crystal & space group & case & method & theoretical bandgap energy [eV] \\
\hline
CoFeNi$_{2}$ & I4/mmm, tetragonal & +2.4% (001) biaxial strain, out-of-plane dimension fixed & optPBE-vdW & 0.0 \\
AlIn$_{7}$N$_{8}$ & Cm, monoclinic & 8 GPa & mBJ & 1.2 \\
BeMg$_{2}$SeTe$_{2}$ & Imm2, orthorhombic & biaxially strained by +2.4% in the (010) plane & HSEsol & 2.6 \\
Co$_{2}$Ga$_{4}$NiY & R$\bar{3}$m, rhombohedral & under uniaxial strain of -1% in the [0001] direction & DFT-HSE06 & 0.0 \\